## KBiF4 (space group I41/amd)
PBEsol results
ΔE_f: -2.6 eV atom⁻¹

## Rb3AgBr2 (space group I4/mmm, #139)
PBEsol results
ΔE_f: -1.1 eV atom⁻¹

## Sr2CuAgP2 (space group P-6m2, #187)
SCAN results
remark: doubtful: it includes the strain energy of another functional's geometry
ΔE_f: -0.9 eV atom⁻¹

## Sr3MgO (space group Pm-3m, #221)
AM05 results
ΔE_f: -1.2 eV atom⁻¹

## MoPtO4 (space group I41md)
PBEsol results
ΔE_f: -1.2 eV atom⁻¹

## Ca2SiTe4 (space group I-42m, #121)
LAK results
ΔE_f: -0.9 eV atom⁻¹

## RbKPdBr4 (space group Pmmm, #47)
PBEsol results
ΔE_f: -1.3 eV atom⁻¹

## In2Ga2PSbAs2 (space group Pm)
PBEsol results
ΔE_f: -0.2 eV atom⁻¹

## MgCd3STe3 (space group R3m, #160)
PBEsol results
ΔE_f: -0.5 eV atom⁻¹

## RaCd2Bi2 (space group P-3m1, #164)
HSE06 results
ΔE_f: -0.5 eV atom⁻¹

## Cs2ThCl5I (space group I4mm, #107)
PBEsol results
ΔE_f: -2.1 eV atom⁻¹

## BaMg3Te4 (space group P6_3/mmc, #194)
r2SCAN results
ΔE_f: -1.2 eV atom⁻¹